Calculated properties

When the reaction P-O + H2O → P-OH + H-O of one molecule with one P-O bond in P2O5-SiO2 glass with an atomic ratio Si:P of 8:1 (model composition Si₃₂P₄O₇₄) (local environment of one typical 1.54 Å bond: 4 O around the attacked P, 1 P and 1 Si around the departing O, with a 157° bond angle at the latter) is calculated with r2SCAN+rVV10 (remark: barely checked against measurements; the glass is a bond-switching model; probably about 0.2 eV too low, to judge by coupled cluster on molecules; the highest of 2 saddles; the H passes by way of another atom; a higher saddle may lie on the way), the E(TS) − E(free molecule) − E(empty glass) is 1.28 eV.

When an H atom (neighbours In at 1.91 Å (which has 5 O), In at 2.16 Å (4 O); nearest O at 2.82 and 2.97 Å) at an O vacancy holding one H (charge +1; as H on metal; the missing O was bonded to 3 In; nearest metals In at 2.1 Å, In at 2.3 Å, In at 2.5 Å, In at 3.1 Å and In at 3.2 Å) in amorphous In-Zn oxide (In:Zn = 5:1) is calculated with r²SCAN (remark: such values missed their lab check, which had only other elements; a learned potential made the glass), the C_Q(²H) is 0.048 MHz and the quadrupolar asymmetry parameter ηQ is 0.14.